{"formula": "a single W adatom on Al(111) with Ti in a quarter of its top layer", "xc": "r2SCAN+rVV10", "remark": "not checked against measurements; the added element's arrangement is assumed", "ΔE_hop, easy direction [eV]": 0.851, "barrier for replacement of a surface-layer atom by the adatom (exchange process) [eV]": 1.134}
{"formula": "single Cu atom adsorbed on the H-passivated Ge(100)-2×1 surface with one H per dimer atom", "xc": "r2SCAN+rVV10", "remark": "this method missed its lab check on barriers; a lower route may have been missed; the adatom is metastable, as it's lower once it enters or rearranges the surface; it may sink or react before it hops", "ΔE_hop, easy direction [eV]": 0.501, "hopping barrier in the direction with the second-lowest diffusion barrier [eV]": 0.658}
{"formula": "a single W adatom on Cu(100) with Ag in a quarter of its top layer", "xc": "r2SCAN+rVV10", "remark": "not checked against measurements; the search for paths was incomplete; the adatom is metastable, as it's lower once it enters or rearranges the surface; the added element's arrangement is assumed", "ΔE_hop, easy direction [eV]": 0.624, "barrier for replacement of a surface-layer atom by the adatom (exchange process) [eV]": 0.243}
{"formula": "B adatom on bare TiN(111), Ti-terminated", "xc": "r2SCAN+rVV10", "remark": "this method missed its lab check on barriers; the program warned about an electronic state; the slab's magnetism may be an artefact", "ΔE_hop, easy direction [eV]": 0.787}
{"formula": "Na/W2N(001) (single adatom, clean surface, tetragonal β-Mo2N structure type)", "xc": "r2SCAN+rVV10", "remark": "this method missed its lab check on barriers; the slab's magnetism may be an artefact; the surface is metastable, as it has a lower form", "ΔE_hop, easy direction [eV]": 0.188}
{"formula": "single Sb atom adsorbed on the Cl-passivated Si(100)-2×1 surface with one Cl per dimer atom", "xc": "rev-vdW-DF2", "remark": "the same calculation in r2SCAN+rVV10 missed its lab check on barriers; the adatom is metastable, as it's lower once it enters or rearranges the surface", "ΔE_hop, easy direction [eV]": 0.035, "hopping barrier in the direction with the second-lowest diffusion barrier [eV]": 0.046}
{"formula": "Cr_1 on bare monoclinic ZrO2(-111)", "xc": "r2SCAN+rVV10", "remark": "this method missed its lab check on barriers; assumes that the spin changes freely along the path", "ΔE_hop, easy direction [eV]": 0.685}
{"formula": "single bismuth adatom on a bare TiC(100) surface", "xc": "rev-vdW-DF2", "remark": "the same calculation in r2SCAN+rVV10 missed its lab check on barriers", "ΔE_hop, easy direction [eV]": 0.175}
{"formula": "Sb adatom on single-layer 1T-PtS2", "xc": "GGA-PBEsol", "remark": "the same calculation in r2SCAN+rVV10 missed its lab check on barriers; functionals disagree on its spin", "ΔE_hop, easy direction [eV]": 0.089}
{"formula": "a single Hf adatom on monolayer 1T-SnS2", "xc": "HSE06//r2SCAN+rVV10", "remark": "the same calculation in r2SCAN+rVV10 missed its lab check on barriers; the program warned about an electronic state; may depend on the cell and k-mesh", "ΔE_hop, easy direction [eV]": 0.442}
{"formula": "isolated Al adatom on single-layer MoSe2", "xc": "r2SCAN+rVV10", "remark": "this method missed its lab check on barriers", "ΔE_hop, easy direction [eV]": 0.236}
{"formula": "Zn_1 on W(211)", "xc": "GGA-PBEsol", "remark": "the same calculation in r2SCAN+rVV10 missed its lab check on barriers", "ΔE_hop, easy direction [eV]": 0.337, "hopping barrier in the direction with the second-lowest diffusion barrier [eV]": 0.981}
{"formula": "a single F adatom on monolayer 1T-HfSe2", "xc": "HSE06//r2SCAN+rVV10", "remark": "the same calculation in r2SCAN+rVV10 missed its lab check on barriers; the program warned about an electronic state; may depend on the cell and k-mesh", "ΔE_hop, easy direction [eV]": 0.878}
{"formula": "N_1/α-Al2O3(0001) (adatom on the bare support)", "xc": "HSE06//r2SCAN+rVV10", "remark": "the same calculation in r2SCAN+rVV10 missed its lab check on barriers; assumes that the spin changes freely along the path", "ΔE_hop, easy direction [eV]": 0.847}
{"formula": "Bi_1 on Ta(100)", "xc": "RPBE", "remark": "the same calculation in r2SCAN+rVV10 missed its lab check on barriers", "ΔE_hop, easy direction [eV]": 1.483}
{"formula": "Ni_1 on Nb(100)", "xc": "GGA-PBEsol", "remark": "the same calculation in r2SCAN+rVV10 missed its lab check on barriers", "ΔE_hop, easy direction [eV]": 0.998, "barrier for replacement of a surface-layer atom by the adatom (exchange process) [eV]": 1.134}
{"formula": "isolated W adatom on Mo(110) with 25% Zr in the top layer", "xc": "r2SCAN+rVV10", "remark": "not checked against measurements; the added element's arrangement is assumed", "ΔE_hop, easy direction [eV]": 2.188}
{"formula": "isolated Cu_ad on Pt(111) (biaxial tension, ε = 3%)", "xc": "GGA-PBEsol", "remark": "not checked against measurements", "ΔE_hop, easy direction [eV]": 0.205}
{"formula": "Pt_1 on Ag(100)", "xc": "r2SCAN+rVV10", "remark": "this method missed its lab check on barriers", "ΔE_hop, easy direction [eV]": 1.121, "barrier for replacement of a surface-layer atom by the adatom (exchange process) [eV]": 0.456}
{"formula": "isolated Al adatom on single-layer WS2", "xc": "GGA-PBEsol", "remark": "the same calculation in r2SCAN+rVV10 missed its lab check on barriers", "ΔE_hop, easy direction [eV]": 0.212}
{"formula": "single O adatom on clean NiSi(010) (Pnma setting with b as the shortest axis)", "xc": "r2SCAN+rVV10", "remark": "this method missed its lab check on barriers; a lower route may have been missed; probably depends on the cell's size; the thin slab distorts; the surface is metastable, as it has a lower form", "ΔE_hop, easy direction [eV]": 1.226}
{"formula": "a single Cr adatom on Ti(0001)", "xc": "r2SCAN+rVV10", "remark": "this method missed its lab check on barriers", "ΔE_hop, easy direction [eV]": 0.009}
{"formula": "O_1 on Zn(0001)", "xc": "r2SCAN+rVV10", "remark": "this method missed its lab check on barriers", "ΔE_hop, easy direction [eV]": 0.727}
{"formula": "a single In adatom on diamond(111), with one H on each top C atom", "xc": "GGA-PBEsol", "remark": "the same calculation in r2SCAN+rVV10 missed its lab check on barriers; a barrier under about 0.01 eV isn't resolved", "ΔE_hop, easy direction [eV]": 0.006}